Task: estimate the PBE result for a sheet of HfS2.
Answer: average two-dimensional elastic modulus E_2D 77.61 N/m

Task: estimate the r²SCAN result for a free-standing 2D crystal of WSe2.
Answer: average two-dimensional elastic modulus E_2D 124.8 N/m

Q: What does PBE give for a free-standing 2D crystal of BiScSTe2?
A: The average two-dimensional elastic modulus E_2D is 63.40 N/m.

Task: estimate the PBE+D3(BJ) result for a free-standing 2D crystal of ordered AlSe0.5S0.5.
Answer: average two-dimensional elastic modulus E_2D 76.90 N/m

Q: What does PBE give for a free-standing 2D crystal of GaTe?
A: The average two-dimensional elastic modulus E_2D is 52.84 N/m.

Q: What does SevenNet-l3i5 (machine-learned potential) give for a free-standing 2D crystal of MoSeTe?
A: The average two-dimensional elastic modulus E_2D is 57.15 N/m.

Q: What does r²SCAN give for a free-standing 2D crystal of MoS2?
A: The average two-dimensional elastic modulus E_2D is 130.3 N/m.

Task: estimate the rev-vdW-DF2 result for a free-standing 2D crystal of WTe2.
Answer: average two-dimensional elastic modulus E_2D 89.19 N/m